Computed values

| crystal | case | functional | remark | quadrupole coupling C_Q of ¹¹⁵In [MHz] | field-gradient asymmetry η |
|---|---|---|---|---|---|
| amorphous InGaZnO4 | In atom (with a share of the trapped electrons; neighbours O at 2.16, 2.18, 2.43 and 2.59 Å; nearest metal Ga at 2.75 Å; 1.73 Å from the defect) at an O vacancy holding one H (charge -1; as H on metal; the missing O was bonded to 1 In, 1 Ga and 1 Zn; nearest metals Ga at 1.4 Å, In at 1.7 Å, Zn at 2.2 Å, Zn at 3.3 Å and In at 3.5 Å) | LAK on r2SCAN geometries | such values missed their lab check, which had only other elements; a learned potential made the glass; metals trap two of the electrons, and in HSE06 such forms are almost never as stable as charge +1 | -346 | 0.67 |